Calculated properties

We ran r²SCAN on W substituting for Si in orthorhombic BeSiN2 [Pna21] (1 in 16) and found that its net spin magnetization integrated over the cell is 2 μ_B.
We ran TM on a P_Se center in Ga₂SeTe₂ [Cc, no. 9] (1/6 substitution) and found that its net spin magnetization integrated over the cell is 1 μ_B and its largest on-site spin moment is 0.328 μ_B.
We ran r2SCAN+D4 on a Ga_Zn center in Mg₂ZnS₂Se [Cmc2₁, no. 36] (1/8 substitution) and found that its net spin magnetization integrated over the cell is 1 μ_B and its largest on-site spin moment is 0.271 μ_B.
We ran PBEsol+D3(BJ) on a P_Se center in CsNa₂SbSe₄ [I4̄2m, no. 121] (1/16 substitution) and found that its net spin magnetization integrated over the cell is 1 μ_B and its largest on-site spin moment is 0.719 μ_B.
We ran GAM on a Zr_W center in wolframite-type magnesium tungsten oxide (1/4 substitution) and found that its net spin magnetization integrated over the cell is 2 μ_B and its largest on-site spin moment is 0.580 μ_B.
When a neutral Ti vacancy (next to 8 Fe) in Ti3MnFe2 [P4/mmm] (24-atom cell) is calculated with PBEsol (remark: doubtful), the net spin magnetization integrated over the cell is 4.751 μ_B.
When Si substituting for O in GdVO4 [I41/amd] (4.17% Si) is calculated with PBEsol, the net spin magnetization integrated over the cell is 43.97 μ_B and the largest on-site spin moment is 6.882 μ_B.
We ran mBEEF on Zn substituting for B (site 2 of 2) in BS2 [P21/c] (1 in 8) and found that its net spin magnetization integrated over the cell is 0.999 μ_B and its largest on-site spin moment is 0.313 μ_B.